DFT results

rhombohedral BaTiO3 [R3m]; r²SCAN; high-frequency dielectric constant 5.24; frequency of the lowest Γ-point optical mode 170 1/cm; wavenumber of the highest vibrational mode at the Brillouin zone center with TO–LO splitting 708 1/cm; mean polar phonon frequency 224 1/cm; vs experimental value: BaTiO3 (P4mm): electronic permittivity 5.8 (from n squared)
Zr7N6F2 [P-3m1]; r²SCAN; volume 12.6 Å³/atom
PtTiO4 [Cmmm]; r²SCAN+U, quasi-harmonic to first order; Grüneisen γ (r²SCAN+U, 300 K) 1.12; isochoric thermal pressure coefficient γV at 300 K from r2SCAN with a Hubbard U correction 3.13 MPa/K
RbLi6SbO6 [R-3m]; r²SCAN; magnetic moment per atom 0.00 μB per atom
Ti4NbCN4 [P63mc]; isotropic Eliashberg theory in r²SCAN; superconducting Tc within the isotropic approximation to Eliashberg theory 13.9 K
Ag3Ge5As6 [I-43m]; r²SCAN; volume 22.0 Å³/atom
LiNiO2 [I41/amd]; r²SCAN+U; magnetic moment per atom 0.25 μB per atom
(110) CuAuO2 surface [P21/c]; r²SCAN+U; surface energy per unit area 0.82 J m-2
(611) In4Bi3 surface [I-43d]; r²SCAN; surface energy per unit area 0.34 J m-2
ScAlN2 [Pna21], (120) surface; r²SCAN; surface energy per unit area 1.91 J m-2
Ti2NbAg4Au2In [P4/mmm]; r²SCAN; enthalpy of formation -0.15 eV atom⁻¹
(010) CsVN2 surface [Cmce]; r²SCAN; surface energy per unit area 0.12 J m-2
B-Ta2O5 [C2/c]; r²SCAN; bulk modulus B0 139 GPa
(101) Pt2Si surface [I4/mmm]; r²SCAN; surface energy per unit area 1.41 J m-2
(112) LiVN2 surface [I-42d]; r²SCAN; surface energy per unit area 1.79 J m-2
Cs2RbKHf2Mo2N8 [P21]; Boltzmann equation in r²SCAN; average frequency-normalised phonon broadening at 300 K at the r2SCAN level 12.5 %